According to HSE06, Al on Hf's site next to Si on Hf's site in monoclinic HfO2 [P21/c] (charge 0, spin 1/2, about C1 symmetry, nucleus: Hf with 7 O at 2.05 to 2.20 Å, 2.2 Å from the atom with the most spin) (remark: a lower, rearranged state exists) has a net spin on the atom (in its Voronoi cell) of -0.011 electrons, a net p spin on the atom (in its PAW sphere) of -0.001 electrons and a net d spin on the atom (in its PAW sphere) of -0.010 electrons.

According to r2SCAN on HSE06 geometries, Cr_Si in 3C-silicon carbide (3C polytype, charge 0, spin 1, about Td symmetry, nucleus: Si with 4 C at 1.89 Å, 4.36 Å from the atom with the most spin, mean of 6 alike) has a net spin on the atom (in its Voronoi cell) of 0.000 electrons.